Simulation summary

CsFeF6 (R-3m) was studied in MACE-MPA-0 (machine-learned potential) (remark: doubtful: it relaxed to a cell whose proportions differ from the given one's by over 8%), where its elastic stiffness constant C44 equals 10.71 GPa, its Poisson's ratio from the Hill-averaged bulk and shear moduli equals 0.263, its longitudinal acoustic velocity (polycrystalline average) equals 3.142 km s⁻¹, its transverse wave speed cT in a polycrystalline solid equals 1.781 km s⁻¹ and its Debye temperature from elastic constants equals 218.8 K.

Within DFT-HSE06, Si4C3Ge (I-42m) (under 7.5 GPa) is found to have a relative volume variation of -3.914 %.

Within PET-MAD-S 1.6 (machine-learned potential), CuGaSeTe (I212121) is found to have an enthalpy of formation of -0.45 eV/atom.

Within r2SCAN+rVV10, ordered MgSn0.5Ge0.5P2 (I-4) is found to have an orientationally averaged effective hole mass (harmonic average) of 0.332 m_e.